Q: What does HISS give for the barium copper phosphide BaCu₄P₂ in C2/m?
A: The density of states within about 0.4 eV of the Fermi level is 0.232 states/eV per atom.

Q: What does HSE06 hybrid DFT give for the (110) facet of Ti-Pd-Cu-In compound TiPdCuIn in F-43m (11.1 Å thick film) (remark: doubtful: it includes the strain energy of another functional's geometry)?
A: The surface energy is 1.60 J/m2.

Q: What does r2SCAN meta-GGA give for the tungsten nickel silicide W₉NiSi₆ in C2?
A: The density of states within about 0.4 eV of the Fermi level is 0.451 states/eV per atom.

Q: What does PET-OMat-S (machine-learned potential) give for the lithium iron tin oxide LiFeSn₂O₆ in C2/c (remark: not the ground state)?
A: The lowest optical phonon at the zone centre (negative if imaginary) is 91.66 cm⁻¹.